First-principles data

OsAl (Pm-3m, no. 221), Zn impurity, chemical potentials bounded by the elemental phases or spontaneous vacancy formation, competing compounds not considered; optB86b-vdW on r²SCAN geometries (remark: the same calculation in r2SCAN missed its lab check; this route is in doubt); equilibrium E_a for Os-vacancy-assisted diffusion from the ground-state site, Os-rich 4.06 eV; equilibrium E_a for Al-vacancy-assisted diffusion from the ground-state site, Os-rich 6.21 eV; equilibrium E_a for Os-vacancy-assisted diffusion from the ground-state site, Al-rich 3.32 eV; equilibrium E_a for Al-vacancy-assisted diffusion from the ground-state site, Al-rich 8.42 eV